Relaxed structures from a DFT study of interstitial Mo at the 90° Shockley partial in Si (Fd-3m)

They can include metastable forms and reference structures, such as a clean host or a free molecule. Learned potentials proposed many of the starting structures, and made any amorphous part.

The defect in the dipole's cell (MoSi576, charge -1, net moment 1 μB), relaxed in r2SCAN:
577
Lattice="18.8433 -18.9121 -0.0004 21.0148 18.9121 -0.0003 0 0 15.3992" pbc="T T T"
Si 16.573 -15.342 0.048
Si 16.467 -12.983 0.023
Si 23.086 -12.988 0.042
Si 18.679 -12.198 0.027
Si 25.258 -12.151 0.043
Si 11.929 -9.857 0.016
Si 25.224 -9.817 0.004
Si 7.474 -6.662 0.038
Si 9.703 -5.793 0.038
Si 31.826 -2.823 0.005
Si 27.924 0.379 0.002
Si 35.381 2.767 0.042
Si 30.756 3.349 0.022
Si 30.727 5.773 0.017
Si 32.956 6.656 0.022
Si 26.253 9.054 0.005
Si 28.493 9.851 0.021
Si 15.178 12.165 -0.002
Si 21.755 12.213 0.018
Si 17.353 13.001 0.007
Si 23.971 12.999 0.033
Si 17.268 15.353 0.031
Si 19.443 16.162 0.047
Si 21.015 -16.15 0.076
Si 9.694 -3.376 0.061
Si 5.074 -2.749 0.088
Si 31.659 -0.447 0.08
Si 38.029 -0.384 0.09
Si 2.502 0.406 0.146
Si 35.804 0.422 0.082
Si 8.646 2.901 0.128
Si 4.346 3.571 0.089
Si 23.878 15.359 0.063
Si 4.752 -0.392 0.234
Si 9.09 0.622 0.525
Si 11.354 0.632 1.43
Si 15.728 -0.396 1.708
Si 13.142 -3.477 1.827
Si 15.439 -2.743 1.833
Si 22.356 -0.386 1.844
Si 17.985 0.396 1.785
Si 18.273 2.745 1.835
Si 11.771 2.914 1.791
Si 13.985 3.601 1.815
Si 15.327 -12.206 1.944
Si 15.295 -9.838 1.919
Si 21.943 -9.845 1.927
Si 28.518 -9.787 1.886
Si 17.524 -9.054 1.917
Si 10.812 -9.034 1.944
Si 24.136 -9.038 1.927
Si 30.744 -6.772 1.915
Si 17.552 -6.692 1.884
Si 24.151 -6.697 1.901
Si 32.926 -5.965 1.914
Si 13.079 -5.858 1.877
Si 19.783 -5.901 1.888
Si 26.352 -5.922 1.895
Si 26.408 -3.588 1.889
Si 32.862 -3.634 1.931
Si 19.886 -3.543 1.859
Si 22.119 -2.738 1.87
Si 24.597 0.418 1.864
Si 24.947 2.759 1.882
Si 27.247 3.498 1.914
Si 20.508 3.552 1.858
Si 14.049 5.94 1.854
Si 20.624 5.911 1.882
Si 27.328 5.872 1.917
Si 29.596 6.616 1.936
Si 16.255 6.709 1.873
Si 22.857 6.702 1.897
Si 9.686 6.808 1.872
Si 29.609 9.022 1.942
Si 16.28 9.053 1.901
Si 22.895 9.065 1.918
Si 11.903 9.82 1.885
Si 25.128 9.847 1.931
Si 18.477 9.857 1.91
Si 18.444 12.211 1.934
Si 20.643 13.004 1.947
Si 17.706 -16.141 1.983
Si 19.9 -15.348 1.994
Si 13.104 -13.013 1.95
Si 19.79 -12.993 1.959
Si 21.985 -12.198 1.962
Si 10.824 -6.628 1.951
Si 6.32 -5.89 1.968
Si 6.249 -3.517 2.003
Si 28.607 -2.88 1.957
Si 35.009 -2.76 1.952
Si 8.468 -2.651 2.02
Si 34.774 -0.398 2.009
Si 39.059 0.414 2.033
Si 31.992 2.661 1.97
Si 5.442 2.77 2.026
Si 34.202 3.532 1.965
Si 7.569 3.665 2.04
Si 7.508 5.998 1.974
Si 25.107 12.217 1.955
Si 20.547 15.36 1.974
Si 22.743 16.153 1.994
Si 1.441 -0.397 2.065
Si 32.554 0.343 2.074
Si 5.814 0.422 2.188
Si 29.346 -0.624 2.297
Si 8.091 -0.312 2.382
Si 12.368 -0.305 3.425
Si 14.658 0.406 3.608
Si 12.021 -2.648 3.743
Si 19.042 -0.4 3.726
Si 14.99 2.751 3.732
Si 10.772 3.764 3.741
Si 18.634 -9.844 3.847
Si 14.163 -9.056 3.84
Si 20.847 -9.05 3.847
Si 27.416 -9.045 3.816
Si 14.19 -6.674 3.807
Si 20.872 -6.693 3.818
Si 27.414 -6.727 3.817
Si 29.631 -6.046 3.832
Si 16.442 -5.906 3.804
Si 23.083 -5.889 3.822
Si 29.656 -3.745 3.842
Si 16.539 -3.543 3.767
Si 23.177 -3.533 3.803
Si 18.797 -2.754 3.779
Si 25.393 -2.743 3.81
Si 31.298 -0.6 3.835
Si 25.659 -0.393 3.778
Si 27.907 0.332 3.848
Si 21.282 0.412 3.76
Si 28.361 2.668 3.835
Si 21.586 2.762 3.787
Si 17.211 3.54 3.763
Si 23.847 3.555 3.807
Si 17.32 5.897 3.793
Si 23.96 5.916 3.824
Si 10.778 6.069 3.784
Si 12.997 6.746 3.784
Si 19.534 6.7 3.809
Si 26.215 6.684 3.842
Si 13.001 9.066 3.807
Si 19.57 9.059 3.832
Si 15.195 9.851 3.824
Si 21.785 9.851 3.846
Si 15.164 12.189 3.85
Si 21.014 -16.152 3.927
Si 16.561 -15.351 3.901
Si 16.459 -12.992 3.875
Si 23.084 -12.992 3.893
Si 18.672 -12.203 3.878
Si 25.255 -12.156 3.894
Si 11.925 -9.862 3.867
Si 25.221 -9.823 3.855
Si 7.475 -6.664 3.888
Si 9.704 -5.794 3.887
Si 9.695 -3.377 3.91
Si 31.793 -2.887 3.859
Si 5.075 -2.75 3.939
Si 35.368 2.751 3.898
Si 30.714 3.363 3.87
Si 4.345 3.568 3.94
Si 30.711 5.779 3.865
Si 32.944 6.65 3.872
Si 26.25 9.06 3.857
Si 28.494 9.848 3.87
Si 21.756 12.211 3.869
Si 17.344 13.007 3.859
Si 23.972 12.998 3.883
Si 17.247 15.358 3.885
Si 23.88 15.357 3.914
Si 19.428 16.162 3.898
Si 37.989 -0.389 3.955
Si 2.501 0.403 4.003
Si 35.745 0.4 3.966
Si 8.647 2.9 3.978
Si 4.753 -0.393 4.087
Si 9.095 0.622 4.373
Si 11.358 0.632 5.279
Si 15.726 -0.396 5.564
Si 17.982 0.396 5.646
Si 11.773 2.914 5.64
Si 28.518 -9.793 5.735
Si 30.736 -6.791 5.745
Si 17.547 -6.698 5.735
Si 24.151 -6.696 5.749
Si 13.078 -5.859 5.727
Si 19.778 -5.905 5.739
Si 26.352 -5.92 5.738
Si 26.428 -3.584 5.726
Si 13.141 -3.477 5.678
Si 19.879 -3.546 5.712
Si 28.623 -2.839 5.731
Si 15.438 -2.743 5.685
Si 22.11 -2.738 5.723
Si 29.001 -0.529 5.726
Si 22.342 -0.383 5.688
Si 24.579 0.41 5.691
Si 18.272 2.745 5.689
Si 24.944 2.752 5.729
Si 13.986 3.6 5.665
Si 20.507 3.551 5.714
Si 14.051 5.938 5.704
Si 20.623 5.91 5.734
Si 16.256 6.708 5.718
Si 9.685 6.804 5.722
Si 16.279 9.052 5.742
Si 11.904 9.808 5.735
Si 17.702 -16.145 5.831
Si 19.897 -15.351 5.843
Si 13.081 -13.043 5.798
Si 19.788 -12.995 5.808
Si 15.309 -12.223 5.793
Si 21.983 -12.2 5.811
Si 15.286 -9.851 5.769
Si 21.942 -9.846 5.776
Si 17.517 -9.062 5.766
Si 10.81 -9.035 5.794
Si 24.135 -9.038 5.775
Si 10.823 -6.629 5.801
Si 32.907 -5.955 5.774
Si 6.321 -5.891 5.818
Si 32.852 -3.617 5.803
Si 34.989 -2.741 5.806
Si 34.572 -0.396 5.843
Si 31.923 2.631 5.799
Si 27.245 3.5 5.751
Si 34.158 3.492 5.809
Si 27.322 5.872 5.767
Si 7.508 5.995 5.824
Si 29.591 6.615 5.79
Si 22.857 6.702 5.752
Si 29.607 9.021 5.795
Si 22.895 9.064 5.77
Si 25.127 9.849 5.784
Si 18.476 9.856 5.758
Si 18.443 12.21 5.781
Si 25.107 12.218 5.805
Si 20.642 13.003 5.795
Si 20.543 15.358 5.819
Si 22.741 16.15 5.842
Si 6.251 -3.518 5.852
Si 8.47 -2.651 5.87
Si 1.433 -0.4 5.916
Si 32.205 0.254 5.866
Si 39.045 0.408 5.882
Si 5.444 2.768 5.875
Si 7.569 3.664 5.89
Si 5.822 0.422 6.035
Si 8.096 -0.312 6.23
Si 12.366 -0.304 7.277
Si 27.833 0.317 7.54
Si 14.655 0.407 7.462
Si 29.626 -3.755 7.634
Si 16.537 -3.543 7.618
Si 18.795 -2.753 7.632
Si 25.397 -2.747 7.645
Si 12.021 -2.648 7.593
Si 19.053 -0.4 7.584
Si 25.606 -0.393 7.621
Si 21.299 0.41 7.622
Si 14.989 2.751 7.584
Si 21.591 2.76 7.64
Si 17.21 3.542 7.614
Si 10.772 3.763 7.591
Si 17.318 5.899 7.642
Si 10.778 6.068 7.634
Si 12.997 6.742 7.636
Si 16.553 -15.355 7.745
Si 16.454 -12.996 7.721
Si 23.085 -12.992 7.741
Si 18.668 -12.206 7.726
Si 25.255 -12.156 7.743
Si 11.923 -9.866 7.715
Si 18.633 -9.847 7.696
Si 25.221 -9.824 7.703
Si 14.161 -9.058 7.689
Si 20.846 -9.052 7.696
Si 27.415 -9.047 7.663
Si 7.475 -6.662 7.738
Si 14.189 -6.676 7.657
Si 20.871 -6.695 7.668
Si 27.412 -6.73 7.658
Si 29.63 -6.054 7.655
Si 16.441 -5.907 7.654
Si 23.082 -5.891 7.67
Si 9.704 -5.793 7.737
Si 23.181 -3.537 7.65
Si 31.748 -2.863 7.729
Si 28.343 2.644 7.667
Si 35.356 2.747 7.736
Si 30.702 3.346 7.717
Si 23.853 3.548 7.658
Si 30.706 5.768 7.718
Si 23.962 5.911 7.676
Si 32.939 6.644 7.72
Si 19.533 6.701 7.66
Si 26.215 6.684 7.692
Si 13.002 9.061 7.657
Si 19.569 9.059 7.681
Si 26.25 9.06 7.709
Si 15.197 9.84 7.668
Si 21.784 9.852 7.696
Si 28.493 9.851 7.721
Si 15.167 12.174 7.686
Si 21.756 12.211 7.717
Si 17.341 13.007 7.703
Si 23.973 12.996 7.733
Si 17.25 15.36 7.722
Si 19.428 16.161 7.743
Si 21.016 -16.152 7.774
Si 9.695 -3.377 7.76
Si 5.076 -2.752 7.787
Si 37.942 -0.394 7.782
Si 2.513 0.404 7.841
Si 35.673 0.389 7.765
Si 8.647 2.899 7.828
Si 4.346 3.569 7.788
Si 23.88 15.356 7.762
Si 31.197 -0.582 7.894
Si 4.761 -0.394 7.932
Si 9.094 0.621 8.224
Si 11.356 0.632 9.13
Si 29.032 -0.578 9.286
Si 15.727 -0.396 9.414
Si 13.141 -3.477 9.528
Si 28.652 -2.876 9.548
Si 15.438 -2.743 9.536
Si 17.983 0.397 9.497
Si 18.272 2.746 9.539
Si 11.772 2.914 9.491
Si 13.985 3.6 9.517
Si 13.091 -13.028 9.646
Si 15.317 -12.215 9.642
Si 15.29 -9.844 9.617
Si 21.945 -9.842 9.625
Si 28.518 -9.791 9.583
Si 17.521 -9.058 9.616
Si 10.811 -9.034 9.643
Si 24.14 -9.033 9.624
Si 30.734 -6.779 9.581
Si 17.55 -6.695 9.584
Si 24.159 -6.689 9.597
Si 10.823 -6.629 9.65
Si 32.918 -5.978 9.611
Si 13.079 -5.858 9.577
Si 19.781 -5.902 9.588
Si 26.363 -5.914 9.581
Si 32.869 -3.65 9.622
Si 26.435 -3.575 9.569
Si 19.884 -3.543 9.562
Si 22.116 -2.736 9.571
Si 22.365 -0.384 9.558
Si 24.613 0.406 9.571
Si 24.953 2.751 9.585
Si 27.255 3.49 9.594
Si 20.508 3.551 9.564
Si 14.05 5.939 9.556
Si 20.623 5.91 9.585
Si 27.327 5.865 9.613
Si 29.593 6.618 9.639
Si 16.255 6.709 9.569
Si 22.857 6.702 9.601
Si 9.685 6.805 9.571
Si 29.607 9.023 9.644
Si 16.279 9.053 9.592
Si 22.895 9.064 9.62
Si 11.901 9.817 9.58
Si 25.128 9.847 9.636
Si 18.476 9.857 9.606
Si 18.443 12.21 9.624
Si 20.642 13.003 9.641
Si 17.704 -16.143 9.672
Si 19.899 -15.349 9.689
Si 19.79 -12.993 9.655
Si 21.986 -12.196 9.659
Si 6.32 -5.892 9.668
Si 6.25 -3.518 9.702
Si 35.001 -2.759 9.651
Si 8.469 -2.651 9.72
Si 1.438 -0.399 9.743
Si 34.644 -0.407 9.716
Si 32.351 0.29 9.748
Si 39.054 0.411 9.69
Si 31.956 2.645 9.651
Si 5.443 2.769 9.724
Si 34.179 3.512 9.656
Si 7.569 3.665 9.739
Si 7.508 5.996 9.673
Si 25.107 12.217 9.657
Si 20.545 15.358 9.664
Si 22.742 16.151 9.687
Si 5.82 0.422 9.885
Si 8.094 -0.313 10.081
Si 12.364 -0.305 11.127
Si 28.087 0.304 11.328
Si 14.653 0.406 11.311
Si 12.019 -2.648 11.443
Si 19.054 -0.399 11.436
Si 25.769 -0.393 11.448
Si 14.988 2.751 11.435
Si 10.771 3.764 11.441
Si 18.638 -9.84 11.545
Si 14.166 -9.051 11.539
Si 20.852 -9.046 11.545
Si 27.421 -9.036 11.511
Si 14.192 -6.671 11.506
Si 20.879 -6.688 11.517
Si 27.423 -6.715 11.506
Si 29.64 -6.025 11.496
Si 16.445 -5.904 11.504
Si 23.093 -5.883 11.518
Si 29.679 -3.716 11.484
Si 16.541 -3.541 11.468
Si 23.193 -3.526 11.495
Si 18.8 -2.751 11.482
Si 25.415 -2.734 11.485
Si 21.301 0.41 11.474
Si 28.401 2.659 11.501
Si 21.592 2.76 11.491
Si 17.209 3.542 11.463
Si 23.854 3.551 11.506
Si 17.318 5.899 11.492
Si 23.963 5.912 11.526
Si 10.777 6.07 11.484
Si 12.995 6.749 11.486
Si 19.533 6.702 11.509
Si 26.221 6.672 11.541
Si 12.999 9.071 11.505
Si 19.568 9.06 11.53
Si 15.198 9.842 11.52
Si 21.784 9.853 11.545
Si 15.172 12.175 11.537
Si 21.015 -16.15 11.622
Si 16.568 -15.345 11.593
Si 16.464 -12.986 11.57
Si 23.086 -12.989 11.591
Si 18.677 -12.199 11.575
Si 25.257 -12.152 11.592
Si 11.929 -9.855 11.565
Si 25.225 -9.818 11.552
Si 7.474 -6.664 11.589
Si 9.703 -5.794 11.587
Si 9.694 -3.377 11.61
Si 31.837 -2.911 11.571
Si 5.075 -2.75 11.636
Si 38.017 -0.388 11.614
Si 35.787 0.411 11.588
Si 35.377 2.759 11.583
Si 30.74 3.376 11.562
Si 4.346 3.57 11.637
Si 30.722 5.788 11.567
Si 32.954 6.659 11.57
Si 26.252 9.053 11.56
Si 28.494 9.848 11.572
Si 21.756 12.212 11.566
Si 17.349 13.001 11.552
Si 23.971 12.999 11.582
Si 17.258 15.351 11.573
Si 23.879 15.358 11.61
Si 19.436 16.161 11.59
Si 2.502 0.405 11.685
Si 8.646 2.901 11.678
Si 31.473 -0.613 11.758
Si 4.753 -0.392 11.779
Si 9.092 0.622 12.075
Si 29.405 -0.636 13.002
Si 11.354 0.632 12.98
Si 15.724 -0.396 13.263
Si 17.979 0.398 13.344
Si 11.771 2.914 13.341
Si 28.519 -9.785 13.432
Si 30.744 -6.764 13.419
Si 17.556 -6.689 13.434
Si 24.156 -6.693 13.448
Si 13.079 -5.858 13.427
Si 19.787 -5.898 13.437
Si 26.357 -5.916 13.429
Si 26.412 -3.58 13.417
Si 13.141 -3.477 13.378
Si 19.894 -3.539 13.41
Si 28.615 -2.881 13.368
Si 15.438 -2.743 13.385
Si 22.131 -2.736 13.42
Si 22.406 -0.387 13.384
Si 24.675 0.409 13.376
Si 18.271 2.747 13.388
Si 24.963 2.753 13.428
Si 27.269 3.467 13.434
Si 13.984 3.602 13.366
Si 20.507 3.553 13.412
Si 14.049 5.942 13.405
Si 20.622 5.912 13.434
Si 16.255 6.708 13.419
Si 22.856 6.703 13.449
Si 9.686 6.809 13.421
Si 16.28 9.052 13.443
Si 11.902 9.826 13.431
Si 17.708 -16.139 13.525
Si 19.902 -15.347 13.54
Si 13.11 -13.006 13.497
Si 19.792 -12.991 13.506
Si 15.332 -12.201 13.492
Si 21.987 -12.196 13.51
Si 15.298 -9.834 13.467
Si 21.945 -9.843 13.475
Si 17.528 -9.051 13.465
Si 10.813 -9.034 13.494
Si 24.139 -9.035 13.473
Si 10.823 -6.628 13.5
Si 32.936 -5.982 13.475
Si 6.319 -5.89 13.518
Si 32.884 -3.656 13.5
Si 35.022 -2.763 13.505
Si 34.816 -0.397 13.537
Si 32.614 0.362 13.528
Si 32.001 2.67 13.486
Si 34.209 3.54 13.507
Si 27.339 5.851 13.462
Si 7.509 5.999 13.523
Si 29.601 6.615 13.491
Si 29.609 9.022 13.496
Si 22.894 9.066 13.469
Si 25.127 9.848 13.483
Si 18.477 9.856 13.457
Si 18.446 12.209 13.477
Si 25.106 12.218 13.505
Si 20.644 13.004 13.493
Si 20.548 15.36 13.516
Si 22.745 16.153 13.538
Si 6.248 -3.517 13.552
Si 8.467 -2.651 13.569
Si 1.445 -0.396 13.602
Si 39.065 0.416 13.556
Si 5.442 2.77 13.574
Si 7.568 3.666 13.589
Si 5.814 0.423 13.734
Si 8.09 -0.312 13.93
Si 12.363 -0.304 14.976
Si 14.651 0.407 15.159
Si 16.542 -3.541 15.316
Si 18.802 -2.751 15.328
Si 12.019 -2.648 15.293
Si 19.064 -0.399 15.271
Si 25.671 -0.376 15.346
Si 21.317 0.408 15.301
Si 14.987 2.751 15.283
Si 21.595 2.76 15.334
Si 17.208 3.544 15.313
Si 10.771 3.764 15.291
Si 17.317 5.901 15.343
Si 10.777 6.07 15.334
Si 12.995 6.751 15.334
Si 18.639 -9.839 15.396
Si 14.167 -9.052 15.389
Si 20.852 -9.046 15.396
Si 27.421 -9.038 15.363
Si 14.193 -6.671 15.356
Si 20.879 -6.688 15.367
Si 27.403 -6.714 15.362
Si 29.642 -6.092 15.368
Si 16.446 -5.904 15.353
Si 23.091 -5.885 15.37
Si 29.666 -3.795 15.367
Si 23.197 -3.529 15.351
Si 25.418 -2.734 15.353
Mo 29.477 -1.37 15.359
Si 28.389 2.691 15.392
Si 23.857 3.549 15.351
Si 23.964 5.912 15.371
Si 19.532 6.703 15.359
Si 26.222 6.673 15.385
Si 13 9.073 15.356
Si 19.568 9.061 15.382
Si 15.202 9.835 15.374
Si 21.784 9.854 15.395
